Calculated properties

Compound & Symmetry & Theory & Result \\
\hline
CsWBr6 & R3m & r2SCAN+U+rVV10 & mean combined spin moment of each W atom and the polarization it induces 1 μ_B \\
NH4Ni(HCO2)Cl2 & C2/c & r2SCAN+U+rVV10 & mean combined spin moment of each Ni atom and the polarization it induces 2 μ_B \\
Gd₂Si₂O₇ & #62 & r2SCAN meta-GGA & mean combined spin moment of each Gd atom and the polarization it induces 7 μ_B \\
Rb₂LiVBr₆ & #12 & r2SCAN+U+rVV10 & mean combined spin moment of each V atom and the polarization it induces 2 μ_B \\
BiFeO₄ & #65 & r2SCAN meta-GGA & mean combined spin moment of each Fe atom and the polarization it induces 4.81 μ_B \\
C₁₆H₁₂Br₂CuN₈ & #2 & r2SCAN+rVV10 & mean combined spin moment of each Cu atom and the polarization it induces 1 μ_B \\
Ca2AlCrO5 & Ima2 & r2SCAN meta-GGA & mean combined spin moment of each Cr atom and the polarization it induces 2.93 μ_B \\
cubic spinel CdCr₂O₄ & - & r2SCAN+U & mean combined spin moment of each Cr atom and the polarization it induces 3 μ_B \\